First-principles data

Compound, Case, Theory, Remark, Adsorption energy (negative if bound) [eV]
RhCl(PF3)2 adsorbed on Rh(211) precovered with 11.2 B per nm², 1.78 nm² cell, rev-vdW-DF2, this method missed its lab check on clean surfaces; the surface itself rearranges; a bond is so stretched that an adsorbate may be little more than its pieces; it may split as it lands, -4.08
SiH3N(CH3)2 adsorbed on Si-terminated C54-TiSi2(111) precovered with 1.7 C6H6 per nm², 1.82 nm² cell, RPBE//rev-vdW-DF2, the same calculation in rev-vdW-DF2 missed its lab check on clean surfaces, -0.03